Simulation summary

crystal	space group	system	theory	remark	result
lone F ad-atom directly on GaN(10-10), with no layer in between	-	-	rev-vdW-DF2	the same calculation in r2SCAN+rVV10 missed its lab check on barriers	E_a for hopping along the fast-diffusion direction 0.375 eV; hopping barrier in the direction with the second-lowest diffusion barrier 2.134 eV
polar orthorhombic (Pca21) HfO2 with Ba on 6.25% of the cation sites and compensating vacancies on 3.12% of the O sites	-	stress-free, one quasi-random Hf30Ba2O62 cell, single domain, axis 1 the long one and 3 along the polarization as counted from fluorite	r²SCAN+rVV10	not checked against measurements	33 component of the piezoelectric strain tensor d -2.4 pm/V; 31 component of the piezoelectric strain tensor d -2.4 pm/V; 32 component of the piezoelectric strain tensor d -3.7 pm/V; 15 component of the piezoelectric strain tensor d -3.9 pm/V; 24 component of the piezoelectric strain tensor d 4.6 pm/V; d33,f with in-plane substrate clamping, along c -4.29 pm/V
N2* dissociation to 2 N* on Mo(321)	-	-	harmonic transition-state theory on r²SCAN+rVV10//rev-vdW-DF2	the same calculation in rev-vdW-DF2 missed its lab check on barriers	log10 k_fwd (s⁻¹) at 200 °C 10.9; log10 k_fwd (s⁻¹) at 300 °C 11.3; log10 k_fwd (s⁻¹) at 400 °C 11.6; log10 of the reverse rate constant in s⁻¹ at 300 °C, per site at unit coverages -3.8; log10 γ at 300 °C, γ = reaction probability per gas-surface collision 0.0
isolated slab with 6 metal-atom layers built from bulk ferroelectric Pca21 HfO2 in the (010) orientation	-	polar axis c, with 1 × (O replaced by 2 F) on each face per 26 Å² cell	HSE06 on r²SCAN+rVV10 geometries	not checked against measurements; the k-mesh can miss a band edge	EA (bulk band edge, mean of both faces) 3.75 eV
4H-silicon carbide	P63mc	Ca incorporated on the Si sublattice (CaSi), on the quasi-cubic site of Si, net spin 2 μB at charge 0 and 1 μB at charge -1	HSE06 hybrid DFT	the spin is unsure	transition level ε(0/-) measured from the VBM 1.07 eV; transition level ε(0/-) measured down from the CBM 2.07 eV
gas-phase reaction e + MoCl(NH2) → NH2⁺ + MoCl + 2e	-	-	ωB97M-V//ωB97X-D3(BJ)	not checked against measurements	thermochemical threshold at 0 K 14.47 eV
aqueous cleavage of the Hf-O bond of Hf(OH)3-OY(OH)2(H2O) (a cluster model of doped or mixed HfO2) by HCl	-	3 further explicit waters, etchant at 1 mol/L, its parts already together, a path on which the metal first binds the new group	PBE0-D3(BJ)/SMD//B3LYP-D4	this method missed its lab check; the change with temperature is unreliable; the metal has fewer neighbors than in many solids, so may react far more easily than its film; the metal may hold too few waters; ωB97M-V's barriers on metals are below measured ones; forms with a further bridge, which can be much lower, were left out	log10 of the pseudo-first-order Eyring rate constant per bond in s⁻¹ at 80 °C and 1 mol/L preassociated etchant 3.6
the aqueous cleavage of the Si-F bond of Si(OH)2F-F by water	-	3 further explicit waters, in pure water, associative path	ωB97M-V/SMD//B3LYP-D4	this method missed its lab check	complexation free energy at 25 °C (reactant complex minus separated reactants) 6.4 kJ mol⁻¹; first transition-state free energy referenced to the reactants at infinite separation (silicon–oxygen bond formation, 25 °C) 23.5 kJ mol⁻¹; G_rel of the 1st intermediate (adduct, T = 25 °C, referenced to separated reactants) 15.0 kJ mol⁻¹; Gibbs energy ΔG of transition state 2 (transfer of hydrogen) relative to the infinitely separated reactants at 25 °C 26.9 kJ mol⁻¹; second-intermediate free energy referenced to the free reactants (adduct, 25 °C) 26.4 kJ mol⁻¹; G_rel of TS3 (breaking Si···F bond, 2 H transfers, zero at separated reactants, 25 °C) 46.8 kJ mol⁻¹
cyclo[CH(SiI3)CHCHCHCH] in the adsorbed state on the silicon-terminated (10-11) facet of the hexagonal polymorph of MoSi2	-	-	r²SCAN+rVV10//rev-vdW-DF2	the same calculation in rev-vdW-DF2 missed its lab check	adsorption energy E_ads (negative = bound) -1.78 eV; E_f (vs. HI(g), SiH4(g), CH4(g), H2(g)) 2.72 eV
an isolated pair of neutral Zr and Au atoms	-	lowest electronic state found, spin-unrestricted	scalar-relativistic CCSD(T)	unlike r2SCAN's	2M_S at R = 1 Å 1; 2M_S at R = 2 Å 1
a-Si3N4 surface at coverages of 4.3 nm⁻² for NH2 and 4.3 nm⁻² for NH	-	surface N atom (bonded to 3 Si; 3.0 Å below the surface's top heavy atom; one of 11 alike)	PBEsol ΔSCF on r²SCAN+rVV10 geometries	its lab check passed, but had no case like this; one small patch, and a learned potential made the glass; the surface is metastable, as it has a lower form	N 1s core-electron binding energy (CEBE) relative to vacuum after calibration to a single measured line 401.25 eV; N 1s CLS relative to the substrate component 0.08 eV
Cu2O(100) with bridging OH at an areal density of 5.6/nm², standing in for copper's native oxide	-	reaction [C2H5O]* + MoCl5 → Cl* + [C2H5O]MoCl4 at a full inhibitor layer of ethanol (bound by EtOH + OH* → C2H5O* + H2O; 5.6 per nm²), less one molecule per cell,, 1.43 nm² cell	optB88-vdW//r²SCAN+rVV10	not checked against measurements; in the adsorbed product the ligand only bridges to the surface; other bonds change too	final-state energy with products adsorbed, relative to reactants at infinite separation -1.59 eV